formula  symmetry  system  theory  ionization potential [eV]  measured
NaAl(CN2)2  Pnnm, #58  (011) slab  DFT-r2SCAN  6.17  -
Sr4IrO6  R-3c, #167  (11-20) slab  DFT-r2SCAN  2.41  -
BaTe3O8  P42/m  (110) surface  r2SCAN+rVV10  4.75  -
FeSbSe  P21/c, #14  (010) slab, no spin  r2SCAN+rVV10  4.85  -
LuBi  P-6m2, #187  (11-22) slab  DFT-r2SCAN  4.38  -
CdAlSiAs3  P21, #4  (101) slab  DFT-r2SCAN  5.25  -
Zn2GaSbSe2  Imm2, #44  (010) slab  DFT-r2SCAN  4.96  -
Mg4HgCd3Zn4As8  C2/c, #15  (112) slab  DFT-r2SCAN  4.34  -
zinc-blende AlSb  -  (110) slab  r2SCAN+rVV10  5.09  ionisation energy = 5.22 eV (single crystal, (110) face, 2e+17 carriers per cm³, 300 K, p-type, photoemission threshold)
Hf3TiO2N4  Ibca, #73  (111) slab  DFT-r2SCAN  5.45  -
PbTa2O6  C2/c, #15  (100) slab  DFT-r2SCAN  5.58  -
CuB6Se2  C2/c  (010) surface  DFT-r2SCAN  4.40  -
thortveitite-type Sc2Ge2O7  -  (110) slab  r2SCAN+rVV10  7.71  -
KBaBiUO7  Ama2, #40  (110) slab  DFT-r2SCAN  6.02  -
SiO2  Cc, #9  (010) slab  DFT-r2SCAN  7.73  SiO2 (amorphous): ionisation energy = 9.4 eV
Be4AlAsSe4  Cmc21, #36  (110) slab  DFT-r2SCAN  5.96  -
CuAlS2  Pna21, #33  (010) slab  DFT-r2SCAN  5.71  -
Lu2O3  Ia-3  (111) surface  DFT-r2SCAN  5.68  -
Mg4P6N12Te  I-43m  (110) surface  DFT-r2SCAN  5.23  -
KLiC2  Pnma, #62  (011) slab  r2SCAN+rVV10  3.53  -
Cu2MgTe2  R-3m, #166  (11-20) slab  r2SCAN+rVV10  4.64  -
BaGeAs8O12F6  P2/m, #10  (001) slab  DFT-r2SCAN  6.00  -
AlSi2S  P-3m1, #164  (0001) slab  r2SCAN+D4  4.69  -
Cs2NaNi3RhTe6  R-3m  (0001) surface, no spin  r2SCAN+rVV10  2.38  -
HgGa2O4  Fd-3m, #227  (100) slab  DFT-r2SCAN  6.06  -
GeO2  C2/m, #12  (100) slab  DFT-r2SCAN  8.77  -
LuYN2  R-3m, #166  (10-14) slab  DFT-r2SCAN  3.28  -
Mg4CdSe5  P3m1, #156  (11-20) slab  r2SCAN+rVV10  6.21  -
HfS2  P63/mmc, #194  (0001) slab  r2SCAN+D4  6.95  -
VO2F  Cc, #9  (010) slab  DFT-r2SCAN  9.35  -
CaGeO3 wollastonite  P-1  (10-1) surface  DFT-r2SCAN  5.98  -
MgAl2Te4  Amm2  (010) surface  r2SCAN+rVV10  4.18  -